First-principles data

Crystal; Symmetry; Method; V/N [A^3/atom]
NbMoS2Se2; P3m1; GFN1-xTB (tight binding); 18